Task: estimate the PBEsol + spin-orbit coupling result for WAlB [Cmcm].
Answer: plasma energy (a) 4.1 eV, plasma energy (b) 2.0 eV and plasma energy (c) 3.1 eV

Q: What does HSE06 + spin-orbit coupling give for holes in Sr3Sc4O9 [R3] (remark: The holes are so heavy that they may hop rather than move in bands, which the calculation assumes)?
A: The Seebeck coefficient at 900 K (doping 1e+18 per cm³) is 882 μV/K, the Seebeck coefficient at 900 K (doping 1e+19 per cm³) is 684 μV/K, the Seebeck coefficient at 900 K (doping 1e+20 per cm³) is 486 μV/K and the Seebeck coefficient at 900 K (doping 1e+21 per cm³) is 289 μV/K.